First-principles data

Calculations on Cu_Ni in Ni2Co3Si10 (P-1) (on 1 of 4 sublattice sites) with DFT (PBE) (remark: doubtful: it includes the strain energy of another functional's geometry) yield a ΔE_sub of 1.59 eV. Calculations on Al substituting for Ge in Ge3SiO8 (R-3) (1 in 6) with r2SCAN meta-GGA yield a ΔE_sub of -2.39 eV. Calculations on As_P (3-fold site) in Au2P3 (C2/m) (on 1 of 18 sublattice sites) with PET-OMat-S (machine-learned potential) yield a ΔE_sub of 0.16 eV. Calculations on Pd_Cu (site 1 of 3) in SnAlCu3Ag3 (Pm) (on 1 of 12 sublattice sites) with DFT (PBE) yield a ΔE_sub of -0.89 eV. With PBE+D3(BJ), we obtain for I substituting for Te (next to 3 Ga) in InGaSeTe (P3m1) (1 in 8) (remark: doubtful) a ΔE_sub of 0.14 eV. Calculations on P_Se (site 1 of 3) in ZrHf2Se6 (P-3m1) (on 1 of 24 sublattice sites) with DFT (PBEsol) (remark: doubtful: it includes the strain energy of another functional's geometry) yield a ΔE_sub of 1.73 eV. With AM05, we obtain for In_Si (site 2 of 2) in 4H-SiC (on 1 of 16 sublattice sites) (remark: doubtful: it includes the strain energy of another functional's geometry) a ΔE_sub of 4.46 eV. Calculations on C_P in Nb4As3P (Cm) (on 1 of 6 sublattice sites) with DFT (PBEsol) yield a ΔE_sub of 2.82 eV. With DFT (PBEsol), we obtain for Nb_Zr (site 2 of 2) in Zr3HfO8 (Pmm2) (on 1 of 6 sublattice sites) a ΔE_sub of 3.34 eV. Calculations on Sb_Ge (site 2 of 4) in Si2GeN4 (P1) (on 1 of 4 sublattice sites) with MACE-MPA-0 (machine-learned potential) yield a ΔE_sub of 2.85 eV. Calculations on Ce_Al (4-fold site) in θ-Al2O3 (on 1 of 12 sublattice sites) with PET-OMat-S (machine-learned potential) yield a ΔE_sub of 1.71 eV. With DFT (PBE), we obtain for O substituting for N (site 2 of 4) in BaCa3Zn2N4 (Amm2) (1 in 12) a ΔE_sub of -2.72 eV.